First-principles data

Task: estimate the r²SCAN result for In₆P₄AsSb in No. 156.
Answer: V/N 27.7 Å3/atom

Task: estimate the r2SCAN+D3(BJ) result for F in No. 64 (at 1 gigapascals).
Answer: V/N 12.6 Å3/atom

Task: estimate the PET-OMat-S (machine-learned potential) result for NbNiCo4 in F-43m.
Answer: V/N 12.0 Å3/atom

Q: What does PET-OMAD-S (machine-learned potential) give for ordered Ga₀.₈₇₅Al₀.₁₂₅P in No. 160?
A: The V/N is 20.2 Å3/atom.

Task: estimate the HSE06+D3(BJ) result for the tin oxide Sn₂O₃ in No. 12 ((001) biaxial strain, ε = -1%).
Answer: V/N 14.9 Å3/atom

Q: What does MACE-MPA-0 (machine-learned potential) give for Sc2AlSi2 in Immm?
A: The V/N is 17.5 Å3/atom.

Task: estimate the r²SCAN result for Pt2InGa in P4/mmm.
Answer: V/N 16.3 Å3/atom

Q: What does r²SCAN give for Ca₃MgAsSe₂Cl in No. 71?
A: The V/N is 24.7 Å3/atom.

Q: What does SCAN+rVV10 give for Zr3S2Se4 in P-3m1 (+2% biaxial strain in the (0001) plane)?
A: The V/N is 25.5 Å3/atom.

Task: estimate the HISS result for SrGeBr in No. 166.
Answer: V/N 32.1 Å3/atom

Task: estimate the Stillinger-Weber (force field) result for Zn5S3Te2 in C2.
Answer: V/N 23.3 Å3/atom

Q: What does HSE give for Nb₄W₃Mo₂ intermetallic in No. 164?
A: The V/N is 16.5 Å3/atom.

Q: What does MACE-MPA-0 (machine-learned potential) give for W₃Ti intermetallic in No. 225?
A: The V/N is 16.1 Å3/atom.

Q: What does PET-OMAD-S (machine-learned potential) give for the potassium tin selenide K₂SnSe₃ in No. 2 ((001) biaxial strain, ε = -0.5%)?
A: The V/N is 32.6 Å3/atom.

Q: What does r2SCAN+D3(BJ)+SOC give for TaNb₂Hg₆In₃ intermetallic in No. 65?
A: The V/N is 21.7 Å3/atom.

Q: What does SevenNet-0+D3(BJ) (machine-learned potential) give for SiHF₃ in No. 36 (at 6 gigapascals)?
A: The V/N is 10.1 Å3/atom.